First-principles data

| formula | space group | system | method | remark | result |
|---|---|---|---|---|---|
| PdNi2Sn4 | R-3m | - | MACE-MPA-0 (machine-learned potential) | - | lowest q = 0 optical phonon frequency ν_opt (minus sign if imaginary) 74.61 cm⁻¹ |
| GaAlB2Sb4 | Pmm2 | +3% biaxial strain in the (001) plane, other dimensions held | GGA-PBEsol | without LO-TO splitting | top zone-centre optical mode 480 cm⁻¹ |
| InAlTe3 | P21/m | +2.4% shear strain between [010] and [001] | r2SCAN+D3(BJ) | - | strain energy 0.388 meV per atom; shear stress 0.148 GPa |
| monoclinic HfZrSe2Te2 | No. 12 | - | r2SCAN+D3(BJ) | - | electronic density of states near the Fermi level (within about 0.2 eV) 0.090 states/eV per atom |